Computed values

formula, symmetry, case, functional, remark, result
Bi4GaCa2, "I4/mmm, tetragonal", "point defect V_Bi^×, 28-atom cell, from the pure elements", PET-MAD-S 1.6 (machine-learned potential), -, ΔEf 0.72 eV
Fe7Mn, "I4/mmm, tetragonal", -, MEAM (force field), -, bulk modulus 165 GPa
Ca2CuO3, Immm, "Al substituting for Cu, 1 in 5", HSE06 hybrid DFT, doubtful: it includes the strain energy of another functional's geometry, ΔE_sub -4.02 eV
ZnLiKTe2(100) surface, "C2/m, monoclinic", 18.0 Å film, DFT (PBEsol), -, specific surface energy 0.32 J/m2
β-Si3N4, P63/m, "neutral N vacancy (site 1 of 2), 28-atom cell, N-rich", PET-OMat-S (machine-learned potential), -, ΔEf 4.72 eV
Ni6Ru2SiGe3, "Pm, monoclinic", -, r2SCAN meta-GGA, -, ΔEf -0.33 eV per atom
Pt2NiAgAl6, P3m1, "(11-20) surface, 8.4 Å film", DFT (PBEsol), -, workfunction 4.77 eV
Zn2GaMg, P-1, -, r2SCAN meta-GGA, -, calculated Eg 0.00 eV
CrMoV2, "Fm-3m, cubic", -, HSE06 hybrid DFT, -, DOS near EF (about ±0.4 eV) 0.782 states/eV per atom
TaPd2Au6, C2/m, "(100) surface, 11.7 Å film", MS-B86bl, doubtful, DOS near EF (about ±0.2 eV) 0.474 states/eV per atom
ZnCd5O6, "C2/m, monoclinic", -, HISS, -, volume 12.3 Å³/atom
SiSe2 (silicon(IV) selenide), "P21/c, monoclinic", "point defect W_Si (site 2 of 2), 1 in 8", HISS, -, calculated energy gap between occupied and unoccupied states 1.601 eV